DFT results

| Formula | Symmetry | Functional | Result |
|---|---|---|---|
| tetragonal In8Ga | I4/mmm, No. 139 | r²SCAN | CIELAB lightness L* 96; redness (a*) 0.00; yellowness (b*) 0.00; C*_ab 0.00 |
| monoclinic CsBi5S8 | C2/m, No. 12 | r²SCAN+rVV10 | E_f -0.58 eV/atom |
| hexagonal K3Ta3Si2O13 | P-62m, No. 189 | r²SCAN | electron mass m* in the basal (ab) plane 12 mₑ; electron mass parallel to the c-axis 0.42 mₑ |
| tetragonal FeRuRh2 | P4/mmm, No. 123 | r²SCAN | relative change in magnetic moment per unit volumetric strain, (dM/M)/(dV/V) 0.59; bulk modulus of elasticity 255 GPa |
| tetragonal Pd9Pt2Au | P4/mmm, No. 123 | r²SCAN | density of states at the Fermi level 1.58 per eV per atom |
| AgCoTeO6 | Cc | r²SCAN+U | mean atomic volume 11.6 Å^3/atom |
| triclinic C2H6BiN9OS | P-1, No. 2 | r²SCAN+rVV10 | Bi 6s electron count per atom (filled states) 1.9; occupied Bi 6s band centre relative to the VBM -9.07 eV; Bi 6p electron count per atom (filled states) 1.5; occupied Bi 6p band centre relative to the VBM -5.22 eV; C 2p electron count per atom (filled states) 3.4; occupied C 2p band centre relative to the VBM -5.43 eV |
| rhombohedral CaRh12B6 | R-3m, No. 166 | r²SCAN | width of the energy range where the principal components of Re ε differ in sign 0.00 eV; mean ε2 over 800–2500 nm (interband only, no Drude term) 45 |